Au₂Sn₃Pb in Pn3̄m | PET-OMat-S (machine-learned potential) | isotropic aggregate V_P 2.425 km/s | transverse acoustic velocity v_T in polycrystalline form 0.463 km/s | elastic Debye temperature θ_D 52.51 K
SeO3 in P-421c | DD-RSH-CAM | computed band-gap energy 6.73 eV
Sn₂Si₅C₆Ge in R3m | r2SCAN | mean atomic volume 13.1 Å³ per atom
Zn₂GeTiP₄ in I4̄ | r2SCAN | volumetric mass density 3.799 g/cc | average distance from each atom to its closest neighbor 2.349 Å | a-axis lattice constant 5.462 Å | unit-cell parameter c 10.99 Å | mean distance d_avg of the 4 nearest atoms from the Ti site 2.390 Å
UCoGa in P6̄2m, biaxial ε_∥ = +0.8%, (0001) plane | MACE-MPA-0 (machine-learned potential) | E(ε) − E(0) 0.854 meV atom⁻¹ | direction-averaged in-plane stress σ_ip (positive for tension) 1.011 GPa
Ta₇Ni in Im3̄m, biaxial ε_∥ = +0.75%, (110) plane | MACE-MPA-0 (machine-learned potential) | mean atomic volume 17.4 Å³ per atom
CoIrNiSi₆ in P3m1 | HSE06 | average DOS within approximately ±0.2 eV of the Fermi level 0.172 states/eV per atom
Fe₂Sn in P3̄m1 | HSE06 | formation energy 0.14 eV atom⁻¹